Computed values

[DFT-PBE] Ga3AlAsSb3 (P3m1): a = 4.305 angstrom, cell length c = 14.19 angstrom
[DFT-PBEsol] As₇Ga₈Sb (Cm, #8), gallium-site indium (site 4 of 8), 1-in-24 replacement: a = 7.054 angstrom, length of lattice vector b = 4.073 angstrom, cell length c = 26.76 angstrom, mean dopant-site bond length (CN = 4) = 2.605 angstrom, ΔV_atom/V_atom = 0.852 %